We ran r2SCAN on As2TeSe2 in C2 and found that its theoretical band gap E$_{g}$ is 1.13 eV. In the lab, As2TeSe2 (amorphous) shows an optical gap of 1.01 eV (optical absorption edge).
We ran DD-r2SCANH on Si$_{2}$ON$_{2}$ in I4/m and found that its theoretical band gap E$_{g}$ is 8.18 eV.
When NaLiBi$_{2}$O$_{4}$ in C2 is calculated with HSE06, the theoretical band gap E$_{g}$ is 2.34 eV.
When Dion–Jacobson layered perovskite RbSr$_{2}$Ta$_{3}$O$_{10}$ is calculated with HSE06, the theoretical band gap E$_{g}$ is 3.54 eV.
When Cr$_{2}$NbO$_{6}$ in P2$_{1}$ is calculated with r2SCAN+U, the theoretical band gap E$_{g}$ is 0.09 eV.
We ran evGW0 on CsRb3Cl4 in P4/mmm and found that its theoretical band gap E$_{g}$ is 8.69 eV.
When Rb2PbSnO3 in R3m is calculated with HSE06, the theoretical band gap E$_{g}$ is 1.89 eV.
We ran PBE on Ti2TaC2 in C2/m and found that its theoretical band gap E$_{g}$ is 0.00 eV.
We ran vdW-DF3-opt2 on defect chalcopyrite ZnGa$_{2}$S$_{4}$ and found that its theoretical band gap E$_{g}$ is 2.22 eV.
When ordered TiSe$_{0.5}$S$_{1.5}$ in P-3m1 is calculated with HSE06, the theoretical band gap E$_{g}$ is 0.26 eV.
When LaPdAuSnGe in P4/nmm is calculated with PBE, the theoretical band gap E$_{g}$ is 0.00 eV.
When MgZn$_{2}$N$_{2}$ in P-3m1 is calculated with DD-RSH-CAM with spin-orbit coupling, the theoretical band gap E$_{g}$ is 1.68 eV.